DFT results

Compound & Space group & Theory & B$_0$ [GPa] \\
\hline
B2 FeRh & Pm-3m & GGA-PBE & 199 \\